Computed values

## Pb3SeSn2Te4 (No. 107), +2.4% uniaxial strain along [100]
DFT (PBEsol) results
volume: 32 Å³/atom

## Na3SrCa2AsSb2 (Amm2)
PET-OMat-S (machine-learned potential) results
volume: 29 Å³/atom